Calculated properties

| compound | symmetry | case | theory | remark | result |
|---|---|---|---|---|---|
| monoclinic Pb3CdSnTe5 | Cm | - | DFT (PBEsol) | doubtful: it relaxed to a cell whose proportions differ from the given one's by over 8% | hole mass (harmonic mean over directions) 0.173 m_e; shear modulus (Hill average) 20.50 GPa; Young's modulus (Hill average) 53.76 GPa; elastic constant C11 73.67 GPa; elastic constant C12 31.85 GPa |
| Sc8TeS3 | I4mm | - | PET-MAD-S 1.6 (machine-learned potential) | doubtful: the cell and its end members may not have kept one structure | energy of mixing from Sc2S and Sc2Te in the P4/nmm structure 68.80 meV/atom |
| scandium orthoaluminate perovskite(1 0 0) | Pnma | 7.8 Å film | r²SCAN+D3(BJ) | - | ionization energy 6.7 eV |
| monoclinic CsKO | C2/m | neutral vacant K site, 36-atom cell, from the pure elements | DFT (PBEsol) | - | formation energy 2.0 eV |
| AgCuIn2Te4 | I-42m | (100) surface, 12.6 Å film | DFT (PBEsol) | - | ionization energy 5.1 eV |
| tetragonal Zr7TiN8 | P4/mmm | neutral interstitial H atom, 32-atom cell | DFT (LDA) | - | density of states within about 0.4 eV of the Fermi level 0.337 states/eV per atom |
| cubic Ta15W | Pm-3m | Nb-for-Ta substitution (site 1 of 4), 1 in 30 | hybrid DFT (HSE06) | - | density of states within about 0.4 eV of the Fermi level 1.042 states/eV per atom |
| tetragonal ZrRhAu | I4mm | - | DFT (r2SCAN) | - | lattice constant a 3.444 Å; lattice constant c 8.894 Å; density 12.31 g/cm³; mean distance to the nearest neighbour 2.791 Å; shortest distance between two atoms 2.758 Å |